We ran SevenNet-0 (machine-learned potential) on Si4CSn3 (No. 160) (at 2 GPa) and found that its volume is 22.1 Å3/atom.
When Ca3AlO4F (No. 140) is calculated with GGA-PBEsol, the CBM effective mass is 0.44 m₀.
We ran SOGGA11 on BeHgGe2As4 (P1) (remark: doubtful: it includes the strain energy of another functional's geometry) and found that its ΔHf is -0.01 eV atom⁻¹.
When WAlSe4 (No. 12) is calculated with PET-MAD-S 1.6 (machine-learned potential), the lowest zone-centre optic mode frequency (negative when imaginary) is 54.23 cm^-1.